DFT (r2SCAN) gives NiSi [C2/m] a lattice constant a of 11.11 Å, a lattice constant b of 3.691 Å, a lattice constant c of 4.744 Å, a density of 6.079 g/cm³, a mean distance to the nearest neighbour of 2.315 Å and a β of the conventional cell of 102.9 °. Measurements on NiSi (Pnma) find a density of 5.927 g/cm³ (X-ray).

DFT-PBEsol predicts that hexagonal CrSi2 (-1.5% biaxial strain in the (0001) plane) has an energy relative to the unstrained cell of 7.763 meV/atom and a mean in-plane stress, positive in tension of -7.358 GPa.

DFT (LDA) predicts that Ni4Au5 [I4/mmm] has a net moment of 0.06 μB/atom.

rev-vdW-DF2 gives NbSn2S2Se4 [P3m1] a volume of 23.0 Å³/atom.